Computed values

* TiMo (R-3m), at 6 GPa: SevenNet-0 (machine-learned potential) (remark: doubtful: it relaxed to a cell whose proportions differ from the given one's by over 8%) mean atomic volume 16 Å3/atom